Calculated properties

According to GLLB-SC, ZrSi5N8 (I-4) (on the lattice of GeSi5N8) has a calculated band gap of 5.89 eV.

According to GW (G0W0 from PBE), tetragonal BaTiO3 (P4mm) (-3.6% biaxial strain in the (001) plane, other dimensions held) has a calculated band gap of 3.53 eV. Experiment gives BaTiO3 (P4mm) a band gap of 3.2 eV (undoped).

At the GW (G0W0 from PBEsol) level, SnO2 (Fd-3m) shows a calculated band gap of 3.75 eV. When SnO2 (P42/mnm) is measured, the band gap is 3.7 eV (n-type).

According to HSE06@PBE, W2SSe3 (P-6m2, no. 187) (-2% [11-20] uniaxial strain) has a calculated band gap of 0.97 eV.

According to HSE06, NaMn2InS4 (I-42m, no. 121) has a calculated band gap of 3.19 eV.

According to r2SCAN, SrMn2As2 (P-3m1, no. 164) (AFM, alternating (11-20) planes) has a calculated band gap of 0.47 eV.

According to HSE06, lanthanum sesquioxide (P6/mmm, no. 191) (starting from the P321 structure) has a calculated band gap of 2.83 eV. In the lab, La2O3 (hexagonal, P-3m1) shows a band gap of 5.8 eV.

At the BLYP level, L21 AuAgZn2 (+2.4% isotropic strain within the (001) plane) shows a calculated band gap of 0.00 eV.